formula  symmetry  system  functional  remark  result
orthorhombic Fe3Tl2S4(110)  #72  top layer Fe, then 2 S, Tl and Fe  r2SCAN  -  electron work function 4.69 eV
Na2PbI4  Cmmm  Eu on Na's site  DD-RSH-CAM  -  charge-state transition level (1+/1−) referenced to the VBM 3.65 eV; charge-state transition level (1+/1−) under the CBM 0.74 eV; charge-state transition level (1−/2−) referenced to the VBM 3.88 eV; charge-state transition level (1−/2−) under the CBM 0.51 eV; charge-state transition level (2−/3−) referenced to the VBM 4.25 eV; charge-state transition level (2−/3−) under the CBM 0.15 eV
cubic Laves phase Ni2Pu(100)  -  top layer half a plane of Ni, then Pu  r2SCAN  -  surface relaxation Δz of the outer Ni atoms (relative to the slab center, outward positive) -0.29 Å
orthorhombic TiGeO4  #65  Ti-on-Ge antisite, Δμ at the growth limit of lowest defect ΔH_f  r2SCAN with HSE06 band edges  -  defect formation energy of the +1 charge state for E_F at the valence band edge 0.21 eV; defect formation energy of the 0 charge state for E_F at the valence band edge 0.29 eV
Gd0.5Ho0.5TaO4  P2/c  random alloy  r2SCAN  -  average Gd–O nearest-neighbor distance 2.40 Å; average Ho–O nearest-neighbor distance 2.36 Å
ScVTe2O8  P21/c  Te on V's site  HSE06  -  charge-state transition level (1+/1−) referenced to the VBM 2.24 eV; charge-state transition level (1+/1−) under the CBM 1.75 eV; charge-state transition level (1−/2−) referenced to the VBM 2.50 eV; charge-state transition level (1−/2−) under the CBM 1.49 eV
tetragonal Sc2Pr2BaO7  #136  Ba vacancy  r2SCAN with HSE06 band edges  further charges may be stable  no. of unpaired e⁻ (charge -1) 1; no. of unpaired e⁻ (charge -2) 0.00
trigonal ScCuS2  #156  -  r2SCAN with HSE06 band edges  -  p-type pinning level above the valence band edge 0.04 eV; n-type doping limit below the CBM 0.87 eV
trigonal V2MgAg2BaO8  #147  Li atom occupying a Mg lattice site  r2SCAN with HSE06 band edges  further charges may be stable  no. of unpaired e⁻ (charge 0) 1; no. of unpaired e⁻ (charge -1) 0.00
FeSi-type ZrSb(111)  -  top layer Zr, then 3 Sb and, on the other side, top layer Sb, then 3 Zr  r2SCAN  -  mean surface energy γ 1.29 J/m2; average of the principal surface stresses (mean of both faces, tension positive) 1.4 N/m
baddeleyite-type HfO2  -  complex formed by a F atom occupying an O lattice site and a Mg atom occupying a Hf lattice site  r2SCAN  -  binding energy of the complex (F_O• + Mg_Hf′′ -> (F_O–Mg_Hf)′, positive means attraction) 1.00 eV
rhombohedral PtO2N2  #166  electron self-trapping  r2SCAN+rVV10  -  self-trapping energy 0.30 eV; energy level below the conduction band minimum 1.11 eV; lattice distortion energy 0.81 eV; hopping energy barrier E_hop 0.24 eV